Simulation summary

| Formula | Space group | Functional | Result |
|---|---|---|---|
| monoclinic Pb2V5O12 | P2/c, No. 13 | r2SCAN+U | largest spin moment within a sphere 0.72 μB; best other order less best altermagnet -1.0 meV per magnetic atom |
| orthorhombic MnFeIrGe | Pmn21, No. 31 | DFT (r2SCAN) | largest spin moment within a sphere 3.47 μB; best other order less best altermagnet -35 meV per magnetic atom |
| cubic Lu2Ru2O7 | Fd-3m, No. 227 | DFT (r2SCAN) | largest spin moment within a sphere 1.18 μB |
| tetragonal Li2PuAsN | I4/mcm, No. 140 | DFT (r2SCAN) | largest spin moment within a sphere 3.77 μB |
| Sr3PdIrO6 | C2/c | DFT (r2SCAN) | largest spin moment within a sphere 0.45 μB; mean spin splitting in the top 1 eV of filled states 0.021 eV; mean spin splitting in the bottom 1 eV of empty states 0.009 eV; best other order less best altermagnet 0.3 meV per magnetic atom |
| tetragonal FeRh6Pd | P4/mmm, No. 123 | DFT (r2SCAN) | largest spin moment within a sphere 3.38 μB |
| monoclinic AgCrTiS4 | P2/m, No. 10 | DFT (r2SCAN) | largest spin moment within a sphere 2.69 μB |
| monoclinic Cu3Sb(PO4)4 | Pm, No. 6 | DFT (r2SCAN) | largest spin moment within a sphere 0.95 μB |
| orthorhombic NiFeO(PO4) | Pnma, No. 62 | r2SCAN+U | largest spin moment within a sphere 3.90 μB; mean spin splitting in the top 1 eV of filled states 0.024 eV; mean spin splitting in the bottom 1 eV of empty states 0.004 eV; best other order less best altermagnet 5.6 meV per magnetic atom |
| monoclinic Li2FeTiO4 | Cc, No. 9 | r2SCAN+U | largest spin moment within a sphere 3.41 μB; best other order less best altermagnet -48 meV per magnetic atom |
| tetragonal Fe5Sn7 | I4mm, No. 107 | DFT (r2SCAN) | largest spin moment within a sphere 2.64 μB |
| monoclinic MnFeAs4 | P2/m, No. 10 | DFT (r2SCAN) | largest spin moment within a sphere 3.01 μB |
| tetragonal Sc5ZnIn4 | P4/mmm, No. 123 | DFT (r2SCAN) | largest spin moment within a sphere 0.37 μB |
| cubic ordered Hf0.5Zr0.5Fe | Fm-3m, No. 225 | DFT (r2SCAN) | largest spin moment within a sphere 1.25 μB |
| hexagonal TiNi4Pt | P6/mmm, No. 191 | DFT (r2SCAN) | largest spin moment within a sphere 0.50 μB |
| orthorhombic La2FeC2 | Pnma, No. 62 | DFT (r2SCAN) | largest spin moment within a sphere 0.96 μB; mean spin splitting in the top 1 eV of filled states 0.019 eV; mean spin splitting in the bottom 1 eV of empty states 0.029 eV |